formula & symmetry & functional & result \\
\hline
CuCo2Y & R3m & r2SCAN & interband ε2 (3 eV) 14; interband ε2 (5 eV) 5.9 \\
Ga6ScY & P4/mmm & r2SCAN & interband ε2 (0.5 eV) 52; interband ε2 (0.75 eV) 21; interband ε2 (1 eV) 18; interband ε2 (1.25 eV) 33; interband ε2 (1.5 eV) 43; interband ε2 (2 eV) 35 \\
Cu3Sr & P63/mmc & r2SCAN & interband ε2 (3 eV) 4.9; interband ε2 (5 eV) 2.8 \\
La4YC10 & Fmmm & r2SCAN & interband ε2 (0.5 eV) 15; interband ε2 (0.75 eV) 4.3; interband ε2 (1 eV) 1.8; interband ε2 (1.25 eV) 1.1; interband ε2 (1.5 eV) 0.80; interband ε2 (2 eV) 0.44 \\
TaPt2 & Cmcm & r2SCAN & interband ε2 (0.5 eV) 3.4; interband ε2 (0.75 eV) 3.0; interband ε2 (1 eV) 9.2; interband ε2 (1.25 eV) 10; interband ε2 (1.5 eV) 8.5; interband ε2 (2 eV) 15 \\
Cr8Ta3Ti & P3m1 & r2SCAN & interband ε2 (0.5 eV) 59; interband ε2 (0.75 eV) 60; interband ε2 (1 eV) 40; interband ε2 (1.25 eV) 35; interband ε2 (1.5 eV) 39; interband ε2 (2 eV) 38 \\
NiNbSe3 & P21/m & r2SCAN+rVV10 & interband ε2 (0.5 eV) 45; interband ε2 (0.75 eV) 21; interband ε2 (1 eV) 12; interband ε2 (1.25 eV) 12; interband ε2 (1.5 eV) 12; interband ε2 (2 eV) 13 \\
Ruddlesden-Popper Fe3Sr4O10 & - & r2SCAN+U & interband ε2 (0.5 eV) 5.4; interband ε2 (0.75 eV) 6.7; interband ε2 (1 eV) 8.6; interband ε2 (1.25 eV) 7.4; interband ε2 (1.5 eV) 5.4; interband ε2 (2 eV) 3.3 \\
La5Y2In & Fmm2 & r2SCAN & interband ε2 (3 eV) 9.7; interband ε2 (5 eV) 4.4 \\
Sn3HgSbP & P21/m & r2SCAN+rVV10 & interband ε2 (0.5 eV) 54; interband ε2 (0.75 eV) 52; interband ε2 (1 eV) 50; interband ε2 (1.25 eV) 47; interband ε2 (1.5 eV) 44; interband ε2 (2 eV) 34 \\
InNi9Ti2 & P4/mmm & r2SCAN & interband ε2 (0.5 eV) 37; interband ε2 (0.75 eV) 33; interband ε2 (1 eV) 48; interband ε2 (1.25 eV) 56; interband ε2 (1.5 eV) 63; interband ε2 (2 eV) 35 \\
Pt5InBi & P4/mmm & r2SCAN & interband ε2 (0.5 eV) 79; interband ε2 (0.75 eV) 59; interband ε2 (1 eV) 73; interband ε2 (1.25 eV) 50; interband ε2 (1.5 eV) 39; interband ε2 (2 eV) 30 \\
PtMoNb14 & P4/mmm & r2SCAN & interband ε2 (0.5 eV) 79; interband ε2 (0.75 eV) 54; interband ε2 (1 eV) 41; interband ε2 (1.25 eV) 40; interband ε2 (1.5 eV) 34; interband ε2 (2 eV) 27 \\
PdNiLi2H6 & Fm-3m & r2SCAN & interband ε2 (3 eV) 2.9; interband ε2 (5 eV) 1.5 \\
BaRhGe2 & Cmcm & r2SCAN & interband ε2 (0.5 eV) 34; interband ε2 (0.75 eV) 44; interband ε2 (1 eV) 36; interband ε2 (1.25 eV) 21; interband ε2 (1.5 eV) 15; interband ε2 (2 eV) 11 \\
SnSc3N & Cmmm & r2SCAN & interband ε2 (3 eV) 11; interband ε2 (5 eV) 9.6 \\
Hf4C2SbP & P-6m2 & r2SCAN & interband ε2 (3 eV) 11; interband ε2 (5 eV) 10 \\
SnNi9Sb2 & P4/mmm & r2SCAN & interband ε2 (3 eV) 8.7; interband ε2 (5 eV) 9.0 \\
Al2IrFe & Fm-3m & r2SCAN & interband ε2 (3 eV) 9.9; interband ε2 (5 eV) 6.4 \\
Cu2Zr2GeSiAs2 & P-4m2 & r2SCAN & interband ε2 (0.5 eV) 38; interband ε2 (0.75 eV) 34; interband ε2 (1 eV) 25; interband ε2 (1.25 eV) 22; interband ε2 (1.5 eV) 20; interband ε2 (2 eV) 19 \\
Ga8Ag2Pd & C2/m & r2SCAN & interband ε2 (3 eV) 12; interband ε2 (5 eV) 4.0 \\
Ru2BaGe2 & Fddd & r2SCAN & interband ε2 (3 eV) 9.1; interband ε2 (5 eV) 6.4 \\
VRh3S4 & P-43m & r2SCAN & interband ε2 (3 eV) 14; interband ε2 (5 eV) 3.5 \\
V4AuInC2 & P-6m2 & r2SCAN & interband ε2 (0.5 eV) 37; interband ε2 (0.75 eV) 62; interband ε2 (1 eV) 41; interband ε2 (1.25 eV) 28; interband ε2 (1.5 eV) 30; interband ε2 (2 eV) 27 \\